According to r2SCAN+rVV10, TiNbGe2Si2(100) (space group C2) (8.5 Å thick layer) has a work function φ of 4.34 eV.

According to r²SCAN, Zn2In3(101) (space group P4/mbm) (12.6 Å thick layer) has a work function φ of 4.07 eV.